DFT results

ScSeS (C2/m, no. 12) / r²SCAN / magnetic moment per atom: 0.00 μ_B/atom